r2SCAN meta-GGA gives Sc12Pt6In [Im-3] a principal component of the electric field gradient at the platinum site of -43.3 ×10²¹ V/m² and an asymmetry parameter of the electric field gradient at Pt of 0.75.
r2SCAN meta-GGA predicts that CdThMo₃O₁₂ [P6₃/m, hexagonal] (300 K) has a phonon thermal conductivity (κph) of 1.6 W m⁻¹ K⁻¹, a kL (no isotope scattering) of 1.6 W m⁻¹ K⁻¹, a lattice thermal conductivity of a polycrystal with 100 nm grains of 1.4 W m⁻¹ K⁻¹, a lattice thermal diffusivity of 0.80 mm²/s and a heat-capacity-weighted phonon–phonon linewidth in per cent of frequency of 3.6.
HSE06 + spin-orbit coupling predicts that BaCdSbF [P4/nmm] has an undoped a-axis Seebeck coefficient at 300 K of -348 μV K⁻¹ and an undoped thermopower at 300 K with ∇T along c of -1169 μV K⁻¹.
r2SCAN+U gives AuCr(SO₄)₂ [C2/m, monoclinic] a principal component of the electric field gradient at the gold site of -24.0 ×10²¹ V/m², an asymmetry parameter of the electric field gradient at Au of 0.11, an absolute value of the nuclear quadrupole coupling constant of gold of 317 MHz and a frequency of the uppermost Au NQR line of 159 MHz.
HSE06 + spin-orbit coupling predicts that positive charge carriers (holes) in Cs₂PdH₄ [P4₂/mnm, tetragonal] (remark: The holes are so heavy that they may hop rather than move in bands, which the calculation assumes) has a thermopower S with 1e+18 carriers/cm³ at 900 K of 882 μV K⁻¹, a thermopower S with 1e+19 carriers/cm³ at 900 K of 683 μV K⁻¹, a thermopower S with 1e+20 carriers/cm³ at 900 K of 485 μV K⁻¹ and a thermopower S with 1e+21 carriers/cm³ at 900 K of 285 μV K⁻¹.
GW (G0W0 from HSE06) gives Cu₂HgSnTe₂Se₂ [C2, monoclinic] a calculated smallest direct band-gap energy Eg,dir of 0.45 eV.
r2SCAN meta-GGA predicts that Li₂CeBiSe₄ [P2/m, monoclinic] has an average volume per atom of 24.9 A^3/atom.
r2SCAN meta-GGA predicts that HfZrAu [P4/mmm, tetragonal] has a principal component of the electric field gradient at the hafnium site of 3.52 ×10²¹ V/m², an absolute value of the nuclear quadrupole coupling constant of hafnium of 287 MHz and a frequency of the uppermost Hf NQR line of 61.5 MHz.
r2SCAN with HSE06 band edges gives a Ta antisite on the Si site in Sr₃Ta₆Si₄O₂₆ [P6̄2m, hexagonal] (under the most favorable growth conditions for the defect) (remark: further charges may be stable) a formation energy for EF in the middle of the band gap of -0.05 eV.
r2SCAN + spin-orbit coupling gives hcp Fe [P63/mmc] a magnetocrystalline anisotropy K of -1.74 MJ/m³ and a magnetocrystalline anisotropy (MCA) of -0.13 meV per magnetic atom. Experimentally, Fe (bcc, Im-3m) has a magnetic anisotropy constant of 0.046 MJ/m³.
r2SCAN + spin-orbit coupling gives MnPt₉Sb₂ [P4/mmm, tetragonal] a magnetocrystalline anisotropy K of 0.22 MJ/m³ and a magnetocrystalline anisotropy (MCA) of 0.27 meV per magnetic atom.
r2SCAN meta-GGA predicts that Y₃Sc₂ [C2/c, monoclinic] has an avg. Bader charge (Sc) of -0.55 e.